Q: What does transition-state theory on rev-vdW-DF2//r²SCAN+rVV10 give for MoO2Cl2 adsorbed on a full inhibitor layer of butyl(dimethylamino)dimethylsilane (bound by SiMe2(nBu)(NMe2) → SiC8H20N* + ½ H2; 2.0 per nm²) on Mo (110), bare (1.54 nm² cell) (remark: not checked against measurements; the adsorbed precursor is ionized, so this holds only at about one per cell; with estimated vibrations)?
A: The activation energy of non-dissociative desorption at 400 °C (Arrhenius) is 0.84 eV, the lg(k_des/s⁻¹), molecular desorption, T = 250 °C is 8.3, the lg(k_des/s⁻¹), molecular desorption, T = 400 °C is 10.2 and the lg(k_des/s⁻¹), molecular desorption, T = 550 °C is 11.3.